First-principles data

At the ωB97M-V/SMD//B3LYP-D4 with no outer waters level, the [Au(C<sub>2</sub>H<sub>4</sub>NO<sub>2</sub>)<sub>2</sub>]⁺ cation in water (square planar, singlet, ligand bound by 2 amine N and 2 carboxyl O; ligand, in any protonation state: glycinate) shows an IAO charge on Au of 1.43 e, a mean intrinsic atomic orbital charge per glycinate ligand of -0.22 e and a most positive H atomic charge (IAO) of 0.380 e.